Compound & Symmetry & System & Theory & Remark & Result \\
\hline
Rh3ScB4 & P6_3/m, #176 & magnesium replacing scandium (MgSc), 1 of 4 replaced & r2SCAN meta-GGA & - & density of states within about 0.4 eV of the Fermi level 0.203 states/eV per atom \\
MoTi4C5 & R-3m, #166 & boron replacing carbon (BC) (site 1 of 3), 1 of 20 replaced & HSE12s & - & density of states within about 0.4 eV of the Fermi level 0.165 states/eV per atom \\
D022 Al3V & I4/mmm, #139 & tantalum replacing aluminum (Ta_Al) (site 2 of 2), 1 of 27 replaced & HSE06 hybrid DFT & - & density of states within about 0.4 eV of the Fermi level 0.218 states/eV per atom \\
NiMgSi & P4/nmm, #129 & aluminum replacing nickel (AlNi), 1 of 8 replaced & HSE06 hybrid DFT & - & density of states within about 0.4 eV of the Fermi level 0.351 states/eV per atom \\
Nb2TiSnS8 & Cm, #8 & - & HSE06+D3(BJ) & - & density of states within about 0.4 eV of the Fermi level 0.269 states/eV per atom \\
Hf3SrAs4 & P6_3/mmc, #194 & titanium replacing hafnium (TiHf) (site 2 of 2), 1 of 18 replaced & GGA-PBEsol & - & density of states within about 0.4 eV of the Fermi level 0.368 states/eV per atom \\
VTi3Zr2C6 & P4/mmm, #123 & hafnium replacing zirconium (Hf_Zr), 1 of 8 replaced & r2SCAN meta-GGA & - & density of states within about 0.4 eV of the Fermi level 0.261 states/eV per atom \\
ZnSrSi & P6_3/mmc, #194 & - & mBEEF & doubtful: the average over energy may be far from the value at the Fermi level itself, and can even change the other way & density of states within about 0.4 eV of the Fermi level 0.198 states/eV per atom \\
Al2Co4NbTi & P-4m2, #115 & - & TM & - & density of states within about 0.4 eV of the Fermi level 0.824 states/eV per atom \\
Zr6FeAs2 & P31m & Ge substituting for As, 1 in 6 & r²SCAN+rVV10 & - & density of states within about 0.4 eV of the Fermi level 0.884 states/eV per atom \\
Ba2La4Sb3O2 & I4/mmm & - & r2SCAN meta-GGA & - & density of states within about 0.4 eV of the Fermi level 0.400 states/eV per atom \\
Ti2NiB2 & P4/mbm & - & r²SCAN+rVV10 & - & density of states within about 0.4 eV of the Fermi level 0.546 states/eV per atom \\
Al3CaGe & P1, #1 & neutral aluminum-on-germanium antisite (AlGe), supercell size: 25 atoms & PBEsol+D3 & - & density of states within about 0.4 eV of the Fermi level 0.414 states/eV per atom \\
Ni3Nb2Si & R-3m, #166 & neutral nickel-on-niobium antisite (NiNb), supercell size: 24 atoms & GGA-PBEsol & - & density of states within about 0.4 eV of the Fermi level 1.008 states/eV per atom \\
Ti3Pt3Ge2Si & P-62m & - & MS2 & doubtful: the average over energy may be far from the value at the Fermi level itself, and can even change the other way & density of states within about 0.4 eV of the Fermi level 0.617 states/eV per atom \\
In5PtCa & P4/mmm, #123 & cobalt replacing platinum (CoPt), 1 of 4 replaced & HSEsol & - & density of states within about 0.4 eV of the Fermi level 0.270 states/eV per atom \\
LaRh2Si2N & I4/mmm & O substituting for N, 1 in 5 & HSE12 & - & density of states within about 0.4 eV of the Fermi level 0.240 states/eV per atom \\
TaSn2TiSe8 & C2/m, #12 & neutral selenium vacancy (VSe) (site 1 of 4), supercell size: 24 atoms & SCAN+rVV10 & - & density of states within about 0.4 eV of the Fermi level 0.358 states/eV per atom \\
W5V3 & Im-3m, #229 & - & HSE12s & - & density of states within about 0.4 eV of the Fermi level 0.536 states/eV per atom \\
CeO & Fm-3m, #225 & neutral oxygen vacancy (VO), supercell size: 32 atoms & GGA-PBEsol & - & density of states within about 0.4 eV of the Fermi level 2.665 states/eV per atom \\
gersdorffite-Pca21 (NiAsS) & - & - & r²SCAN+rVV10 & - & density of states within about 0.4 eV of the Fermi level 0.532 states/eV per atom \\
Zn10Cu2Zr & P-1, #2 & gold replacing zinc (AuZn) (10-fold site), 1 of 20 replaced & SOGGA & - & density of states within about 0.4 eV of the Fermi level 0.317 states/eV per atom \\
In2CoZr6 & P-62m, #189 & - & r2SCAN meta-GGA & - & density of states within about 0.4 eV of the Fermi level 1.061 states/eV per atom \\
Heusler AlRu2Nb & - & - & HSE06 hybrid DFT & - & density of states within about 0.4 eV of the Fermi level 0.024 states/eV per atom \\
Zn2MgBa & R-3m, #166 & silver replacing magnesium (AgMg), x_Ag = 25% & HSE06 hybrid DFT & - & density of states within about 0.4 eV of the Fermi level 0.573 states/eV per atom \\
Pt2MoSi3 & Pmc2_1, #26 & - & TM & - & density of states within about 0.4 eV of the Fermi level 0.210 states/eV per atom \\
Cu2AsO4 & I4_1/amd, #141 & tin replacing arsenic (SnAs), 1 of 4 replaced & r²SCAN+D3(BJ) & - & density of states within about 0.4 eV of the Fermi level 0.279 states/eV per atom; spin polarisation near the Fermi level -98.78 %; net spin moment of the cell 5.002 μB; largest spin moment on one atom 0.490 μB \\
Ca2AgCu4Ga3 & C222 & Cd substituting for Ga (5-fold site), 1 in 9 & TM & - & density of states within about 0.4 eV of the Fermi level 0.446 states/eV per atom \\
Ag2RhBr6 & P-31m & neutral Br vacancy, 27-atom cell & r²SCAN+D3(BJ) & - & density of states within about 0.4 eV of the Fermi level 0.678 states/eV per atom \\
Au2Nb & P6/mmm, #191 & lead replacing niobium (PbNb), 1 of 9 replaced & r²SCAN+rVV10 & - & density of states within about 0.4 eV of the Fermi level 0.443 states/eV per atom \\
SnGaHf4N2 & P-6m2, #187 & tantalum replacing hafnium (TaHf) (site 2 of 2), 1 of 16 replaced & r2SCAN meta-GGA & - & density of states within about 0.4 eV of the Fermi level 0.354 states/eV per atom \\
In2Ag2Au & Fmm2, #42 & - & WC & - & density of states within about 0.4 eV of the Fermi level 0.301 states/eV per atom \\